HSE06 hybrid DFT gives K₅O₅Sb (C2) a theoretical lowest direct bandgap of 3.10 eV, a theoretical E_g^SOC of 2.86 eV and a theoretical min. direct gap (incl. SOC) of 3.10 eV.
HSE06 hybrid DFT gives EuSnSi3O9 (P-6c2) a theoretical lowest direct bandgap of 2.29 eV.
HSE06 hybrid DFT predicts that CCuN₂ (Cmcm) has a theoretical lowest direct bandgap of 2.29 eV.
HSE06 hybrid DFT gives Cs2HgGaI3 (Immm) a theoretical lowest direct bandgap of 0.17 eV, a theoretical E_g^SOC of 0.31 eV and a theoretical min. direct gap (incl. SOC) of 0.32 eV.